Simulation summary

MnPt₄Cd₃ [Pmmm] by HSE06 => calculated band-gap energy 0.00 eV
ordered InSb₀.₂As₀.₈ [I4/mmm] by LAK => calculated band-gap energy 0.00 eV
BeAs₂ [C2/c] by HSE06 => calculated band-gap energy 1.06 eV
double perovskite Ba₂CdWO₆ [Fm3̄m] by AM05 => calculated band-gap energy 3.09 eV
BaGd₂S₃ [C2/m] by HSE06 => calculated band-gap energy 0.00 eV
AuCu I by HSEsol => calculated band-gap energy 0.00 eV
Ta2WMo6 [C2/m] by HSE06 => calculated band-gap energy 0.00 eV
Sr₃MnN₃ [P6₃/m], magnetic ordering: ferromagnetic by HSE06 => calculated band-gap energy 0.00 eV
Ta₂Nb₂SiC₂ [R3m] by vdW-DF2 => calculated band-gap energy 0.00 eV
Mn7Ga2O6 [C2/m] by HSE06 => calculated band-gap energy 0.00 eV
Pd₅ZnBi [P4/mmm] by HSE06 => calculated band-gap energy 0.00 eV
SrCoCuGe2 [I-4m2] by PBEsol+DMFT => calculated band-gap energy 0.00 eV